We ran AM05 on Hg3ZnCdSeTe4 (space group Cm) (+1.6% biaxial strain in the (010) plane) and found that its theoretical bandgap energy is 0.00 eV.
In experiments on unstrained MgAl (phase not stated), the band gap is 0 eV (metallic, no gap). We ran DFT (PBEsol) on MgAl (space group R-3m) (+1.5% uniaxial strain along [1-100], other dimensions held) and found that its theoretical bandgap energy is 0.00 eV.
When the hafnium tin oxide HfSnO4 (space group Cmmm, no. 65) is calculated with GW (G₀W₀@LDA), the theoretical bandgap energy is 3.99 eV.
When ordered LiCl0.5I0.5 (space group R-3m, no. 166) ((10-10) in-plane biaxial strain of -3.6%, no out-of-plane cell relaxation) is calculated with HSE06@PBE, the theoretical bandgap energy is 4.15 eV.
When In3Al3NSb5 (space group P3m1) is calculated with HSE03, the theoretical bandgap energy is 0.00 eV.
When the sodium tantalum niobium oxide Na2TaNbO6 (space group P4/mmm, no. 123) (under biaxial strain of -3% in the (001) plane) is calculated with DFT (PBEsol), the theoretical bandgap energy is 1.76 eV.
Experiment gives ZrS2 (phase not stated) a band gap of 1.68 eV (indirect). When the zirconium sulfide ZrS2 (space group Pca2_1, no. 29) is calculated with HSE06@PBE, the theoretical bandgap energy is 1.89 eV.
We ran GW (G₀W₀@PBEsol) on ordered Ge0.5Si0.5C (space group P3m1, no. 156) (under biaxial strain of +1% in the (0001) plane) and found that its theoretical bandgap energy is 2.47 eV.
We ran LAK on the strontium aluminum silicide SrAl2Si2 (space group P-3m1, no. 164) (pressurized to 6 GPa) and found that its theoretical bandgap energy is 0.00 eV.
When the Mn-Co-Ni compound Mn2CoNi2 (space group I4mm, no. 107) is calculated with AM05 (remark: doubtful), the theoretical bandgap energy is 0.00 eV.
When ordered Si0.75Ge0.25O2 (space group P1, no. 1) is calculated with PBE0@PBE, the theoretical bandgap energy is 7.74 eV.
We ran DFT (LDA) on ordered PdTe0.5Se1.5 (space group P2_1, no. 4) and found that its theoretical bandgap energy is 0.00 eV.